1. clean W(110), ordered monolayer of the alkyne C12H5F17 (R-C≡CH → RCC* + ½ H2, R = 1H,1H,2H,2H-perfluorodecyl), 2.36 molecules per nm², 1 per cell: rev-vdW-DF2 (remark: this kind of calculation missed its lab check; such tilts were far too large) chain tilt angle from the surface normal 52 degrees
2. clean monoclinic HfO2(-111), ordered monolayer of the phosphonic acid C11H26NO3P (R-PO(OH)2 → RPO3H* + H*, R = 11-aminoundecyl, H* on a surface anion), 2.29 molecules per nm², 1 per cell: rev-vdW-DF2 (remark: this kind of calculation missed its lab check; such tilts were far too large; protons moved, so the layer isn't quite the equation's product) chain tilt angle from the surface normal 66 degrees
3. clean Cu(111), ordered monolayer of the sulfonic acid C10H5F17O3S (R-SO3H → RSO3* + ½ H2, R = 1H,1H,2H,2H-perfluorodecyl), 2.6 molecules per nm², 1 per cell: rev-vdW-DF2 (remark: this kind of calculation missed its lab check; such tilts were far too large) chain tilt angle from the surface normal 49 degrees
4. clean (0001) facet of α-phase Al2O3, ordered monolayer of the thiol C11H22S (R-SH → RS* + H*, R = undec-10-enyl, H* on a surface anion), 5.11 molecules per nm², 1 per cell: rev-vdW-DF2 (remark: this kind of calculation missed its lab check; such tilts were far too large) chain tilt angle from the surface normal 26 degrees
5. clean monoclinic ZrO2(-111), ordered monolayer of the phosphonic acid C18H39O3P (R-PO(OH)2 → RPO3H* + H*, R = octadecyl, H* on a surface anion), 2.25 molecules per nm², 1 per cell: rev-vdW-DF2 (remark: this kind of calculation missed its lab check; such tilts were far too large; protons moved, so the layer isn't quite the equation's product) chain tilt angle from the surface normal 67 degrees
6. bare Mo(110), ordered monolayer of the alkyne C14H26 (R-C≡CH → RCC* + ½ H2, R = dodecyl), 4.77 molecules per nm², 1 per cell: rev-vdW-DF2 (remark: this kind of calculation missed its lab check; such tilts were far too large) chain tilt angle from the surface normal 33 degrees
7. clean monoclinic WO3(001), ordered monolayer of the amine C18H39N (R-NH2 → RNH2*, R = octadecyl), 1.84 molecules per nm², 1 per cell: rev-vdW-DF2 (remark: this kind of calculation missed its lab check; such tilts were far too large) chain tilt angle from the surface normal 71 degrees
8. clean Ru(0001), ordered monolayer of the phosphonic acid C12H27O3P (R-PO(OH)2 → RPO3* + H2, R = dodecyl), 3.17 molecules per nm², 1 per cell: rev-vdW-DF2 (remark: this kind of calculation missed its lab check; such tilts were far too large) chain tilt angle from the surface normal 58 degrees
9. clean Co(0001), ordered monolayer of the phosphonic acid C11H23O3P (R-PO(OH)2 → RPO3H* + ½ H2, R = undec-10-enyl), 4.76 molecules per nm², 1 per cell: rev-vdW-DF2 (remark: this kind of calculation missed its lab check; such tilts were far too large) chain tilt angle from the surface normal 18 degrees
10. bare (101) surface of anatase TiO2, ordered monolayer of the sulfonic acid C8H18O3S (R-SO3H → RSO3* + H*, R = octyl, H* on a surface anion), 2.58 molecules per nm², 1 per cell: rev-vdW-DF2 (remark: this kind of calculation missed its lab check; such tilts were far too large) chain tilt angle from the surface normal 62 degrees
11. unmodified Cu2O (111) surface, ordered monolayer of the sulfonic acid C8H18O3S (R-SO3H → RSO3* + H*, R = octyl, H* on a surface anion), 3.23 molecules per nm², 1 per cell: rev-vdW-DF2 (remark: this kind of calculation missed its lab check; such tilts were far too large; a non-stoichiometric surface may be more stable; includes a rearrangement of the surface) chain tilt angle from the surface normal 54 degrees